Simulation summary

DFT-PBE run on barium orthotitanate (Ba₂TiO₄) (I4/mmm), (001)-oriented surface, 20.2 Å film finished: ionization potential = 3.2 eV
DFT-PBE run on Au (Fm-3m), neutral H interstitial, 27-atom cell, from the pure elements (remark: doubtful: it includes the strain energy of another functional's geometry) finished: defect formation energy = 1.1 eV
DFT-PBEsol run on PtSeTe (P3m1), neutral Se antisite on the Te site, 27-atom cell finished: mean outward shift of the defect site's first shell of neighbours = -0.018 Å, largest shift of a host atom = 0.041 Å
DFT-PBEsol run on NiPdCo (P3̄m1) finished: density of states within about 0.4 eV of the Fermi level = 1.293 states/eV per atom, spin polarisation near the Fermi level = -64.48 %, largest spin moment on one atom = 1.784 μB
DFT (LDA) run on ScSbSeTe₂ (R3m), 2D sheet, 3 layers finished: cleavage energy = 0.4 J/m²
DFT-PBE run on ZnAg₂ (I4/mmm) finished: density of states within about 0.4 eV of the Fermi level = 0.273 states/eV per atom
MACE-MPA-0 (machine-learned potential) run on PtPdSi (F-43m), Cu substituting for Pd, 1 in 8 finished: substitution energy = 0.9 eV
PET-MAD-S 1.6 (machine-learned potential) run on Hg₂AsI (R3m), Se-on-I substitution, 1 in 7 finished: substitution energy = 0.1 eV